First-principles data

LiAgAl$_2$ [#123]; DFT (r2SCAN); atomic volume: 15.8 A^3/atom
Sc$_2$BeB$_2$C [#187]; DFT (r2SCAN); net magnetic moment μ: 0.00 μ_B/atom
NiPd$_2$Te$_6$ [#164], wavelength: 633, thickness: 10; r2SCAN+rVV10, from the optical spectrum; conduction-electron plasma energy: 4.96 eV
LuHSe [#187]; DFT (r2SCAN); ΔH$_f$: -1.55 eV atom⁻¹
AuGa$_5$ [#140], wavelength: 633, thickness: 10; DFT (PBEsol); volume-normalized absorption cross-section of a small spherical particle in water, averaged over λ = 700–1350 nm: 1.7 μm² per μm³; imaginary part of the interband dielectric function averaged over 800–2500 nm: 95.1
LiPdCu$_4$ [#51]; DFT (r2SCAN); ΔH$_f$: -0.12 eV atom⁻¹
Ba$_2$Ca$_2$As [#12]; DFT (r2SCAN); ΔH$_f$: -0.66 eV atom⁻¹
MgZrS2 [P63/mmc]; DFT (r2SCAN) (remark: without LO-TO splitting); highest optical phonon frequency at Γ: 421 1/cm